crystal	system	theory	remark	initial-state W 4f binding energy shift due to the defect, for a single atom 3.3 Å from the defect centre [eV]	initial-state contribution to the defect-induced W 4f binding-energy shift ΔEB, averaged over 2 atoms at a distance of 3.5 Å from the defect center [eV]	initial-state contribution to the defect-induced W 4f binding-energy shift ΔEB, averaged over 2 atoms at a distance of 3.6 Å from the defect center [eV]	initial-state contribution to the defect-induced W 4f binding-energy shift ΔEB, averaged over 2 atoms at a distance of 3.7 Å from the defect center [eV]	initial-state contribution to the defect-induced W 4f binding-energy shift ΔEB, averaged over 2 atoms at a distance of 3.8 Å from the defect center [eV]
amorphous SiO2 between W(110) electrodes with 1.8 more O per nm²	interstitial O (3.6 Å into the electrode from the electrode's outer plane; nearest its centre are O at 0.0 Å, W at 2.0 Å and W at 2.0 Å) in a stack	PBEsol on r2SCAN geometries	atoms' shifts narrowly missed their lab check; one small model of the interface; the stack has a lower, rebuilt form	-0.01	0.01	0.01	-0.01	0.02